First-principles data

With DFT (HSE06), we obtain for Mo₂Ta₂Fe₃O₁₂ in P1, triclinic (start: HSE06) a bandgap of the HSE06 calculation used as input to G0W0 of 1.63 eV. With r²SCAN, we obtain for FeAl3N4 in P3m1 a bulk modulus K of 201 GPa. Calculations on MgGd₂O₄ in Pnma, orthorhombic with r²SCAN yield a computed minimum direct band gap of 4.07 eV. With r²SCAN, we obtain for AlPd₂Sc in Pnma, orthorhombic an atomic volume of 17 Å³ per atom.